According to HSE06 on r2SCAN geometries, an O atom (bonded to 3 In and 1 Zn; 3.85 Å from the defect) at interstitial H (charge -1; as a hydroxyl; nearest metals In at 2.2 Å, In at 2.5 Å, Zn at 2.5 Å, In at 2.9 Å and Zn at 3.2 Å) in non-crystalline In-Zn oxide of metal composition In:Zn = 2:1 (remark: such values missed their lab check; a learned potential made the glass; it may ionize in a larger cell; metals trap two of the electrons, and in HSE06 such forms are almost never as stable as charge +1) has a nuclear quadrupole coupling constant C_Q of ¹⁷O of 2.01 MHz.
According to HSE06 on r2SCAN geometries, an O atom (bonded to 3 Ga; 3.27 Å from the defect) at an O vacancy holding one H (charge -1; as H on metal; the missing O was bonded to 3 Ga; nearest metals Ga at 1.5 Å, Ga at 1.7 Å, Ga at 2.0 Å, Ga at 3.1 Å and Ga at 3.3 Å) in Ga2O3 with an amorphous structure (remark: such values missed their lab check; a learned potential made the glass; metals trap two of the electrons) has a nuclear quadrupole coupling constant C_Q of ¹⁷O of 6.63 MHz.